Computed values

Within r2SCAN, the Cr-Pt compound Cr₃Pt (space group Pm3̄n, cubic) is found to have a colour parameter L* of 77, a CIELAB a* (+ red, − green) of 1, a b* coordinate in CIELAB colour space of 0.00 and a CIELAB chroma C* of 1.
the Sc-Ru-Rh-Al compound Sc₃RuRh₂Al₃ (space group P6̄2m, hexagonal) was studied in r2SCAN, where its position of the reflectivity dip equals 640 nm and its dip reflectivity R_dip equals 41 %.
Within r2SCAN+rVV10 shifted to the HSE06 gap, the sodium barium neptunium chloride NaBaNpCl₆ (space group P3̄1c, trigonal) is found to have a refractive index in the long-wavelength limit of 1.65, an ε_∞ of 2.71, a RI at 589 nm of 1.67, a long-wavelength Δn of 0.027, a birefringence value (Δn) at λ = 589 nm of 0.032 and a constringence of 44.
Within r2SCAN, the Eu-Pt-Cd compound EuPtCd (space group Pnma, orthorhombic) is found to have a shear modulus G of 28.1 GPa, a tensile modulus of 75.0 GPa, a Poisson ratio (ν) of 0.34, a density of 11 g cm⁻³, an incompressibility K of 76.2 GPa and an A^U of 0.45.
the barium strontium nickel germanide BaSrNi₄Ge₂ (space group P6̄m2, hexagonal) was studied in r2SCAN (remark: metallic, and in good metals electrons carry most of the heat), where its bulk modulus divided by modulus of rigidity equals 2.44, its P-wave velocity V_P equals 4.36 km/s, its transverse sound velocity equals 2.24 km/s, its mean sound velocity v_m equals 2.51 km/s, its Debye temperature equals 276 K and its theoretical minimum κ_L equals 0.67 W/(m K).
Within r2SCAN, the cerium rhodium phosphide Ce₂Rh₆P (space group Fm3̄m, cubic) is found to have a formation energy per atom of -0.9 eV per atom.
Within r2SCAN, the Ca-Cu-Sn compound CaCuSn (space group Imm2, orthorhombic) is found to have a calcium 3d density of states at the Fermi energy per eV per calcium atom of 0.29, a copper 3d density of states at the Fermi energy per eV per copper atom of 0.11, a tin 5s density of states at the Fermi energy per eV per tin atom of 0.016 and a tin 5p density of states at the Fermi energy per eV per tin atom of 0.52.
the Pd-Au-Zn-Ga compound PdAuZnGa (space group F4̄3m, cubic) was studied in r2SCAN, where its reflectance at 450 nm equals 44 %, its reflectance at 550 nm equals 39 %, its reflectance at 633 nm equals 76 % and its reflectance at 650 nm equals 82 %.